Simulation summary

With DFT-PBEsol, we obtain for rhombohedral Li2HfMoO6 in R3 a calculated minimum vertical band gap of 3.188 eV.
Calculations on hexagonal ordered Ta0.5Nb0.5C in P-6m2 with PET-MAD-S 1.6 (machine-learned potential) (remark: without LO-TO splitting) yield a maximum zone-center phonon frequency (no LO-TO splitting) of 694 cm⁻¹.
With AM05, we obtain for calcite-type AlBO3 in R-3c a calculated electronic band gap of 5.71 eV.
With DFT-PBEsol, we obtain for wurtzite InN in P63mc (ε_biax = +1.5% in the (0001) plane, all other strains zero) a wavenumber of the lowest-lying optical phonon at the Brillouin zone centre (negative if imaginary) of 86.54 cm⁻¹.
Calculations on orthorhombic SrYCoO4 in Cmmm (ordered, space group Amm2, 67% unlike pairs) with DFT-PBEsol yield a theoretical density of 6.088 g/cc, an average nearest-neighbour interatomic distance of 2.016 angstrom, a unit-cell parameter a of 5.270 angstrom, a b of 11.79 angstrom and a length of lattice vector c of 5.258 angstrom.
With rev-vdW-DF2, we obtain for a sheet of BaGeO2 an electron band mass of 1.19 m_e.
Calculations on rhombohedral ordered Mg0.5Cd0.5SnO3 in R3 (ε_biax = +1.5% in the (11-20) plane, all other strains zero) with DFT-PBE (remark: doubtful) yield a strain energy of 4.561 meV atom⁻¹.
With WC, we obtain for tetragonal ordered Hf0.5Zr0.5O2 in I41/a a calculated electronic band gap of 4.24 eV.